GaAlNAs (space group P222_1) was studied in DFT-LDA (remark: doubtful: the average over energy may be far from the value at the Fermi level itself, and can even change the other way), where its density of states within about 0.2 eV of the Fermi level equals 0.171 states/eV per atom.
Within GGA-PBEsol, Ti2AlN MAX phase is found to have a density of states within about 0.2 eV of the Fermi level of 0.456 states/eV per atom.
Within GGA-PBEsol, the Nb-Mo compound Nb5Mo3 (space group Cmmm) is found to have a density of states within about 0.2 eV of the Fermi level of 0.786 states/eV per atom, a shear modulus (Hill average) of 68.82 GPa, a Young's modulus (Hill average) of 186.8 GPa, a Poisson's ratio (Hill average) of 0.357, a longitudinal speed of sound in a polycrystal of 5.730 km/s and a transverse speed of sound in a polycrystal of 2.701 km/s.
Within HISS+SOC, C15 NbCr2 (+1.6% uniaxial strain along [001]) is found to have a density of states within about 0.2 eV of the Fermi level of 0.560 states/eV per atom, an energy relative to the unstrained cell of 0.000 meV/atom and a uniaxial stress, positive in tension of 0.320 GPa.